## (11-20) Pb2SrTe3 surface in No. 164, 4.6 Å thin film
HLE16 results
E_vac − E_CBM: 3.4 eV

## (110) Pd3Fr2Te4 surface in No. 69, 6.0 Å thin film
DFT-r2SCAN results
E_vac − E_CBM: 3.2 eV